Compound & Space group & System & Theory & Calculated Eg [eV] \\
\hline
HfZrTiSiO8 & P2 & -2% biaxial strain in the (100) plane & LDA & 2.6 \\
AlB2N3 & No. 156 & under 3 GPa & rev-vdW-DF2 & 0.0 \\
Na3LiCl4 & No. 215 & - & GW (G₀W₀@PBEsol) & 8.0 \\
In3Ga2P2As3 & R3m & +0.5% biaxial strain in the (0001) plane & HSE06 & 0.6 \\
BaPb & No. 63 & (001) plane strained biaxially by +1.6%, remaining dimensions unchanged & rSCAN & 0.0 \\
BiMn2VO7 & Cm & +2% biaxial strain in the (001) plane, other dimensions held & PBE+U & 0.8 \\
Mn3PtN & No. 115 & (001) plane strained biaxially by -3.6%, remaining dimensions unchanged & PBEsol & 0.0 \\
MgCd2Se3 & P21 & +0.5% uniaxial strain along [010] & vdW-DF & 1.5 \\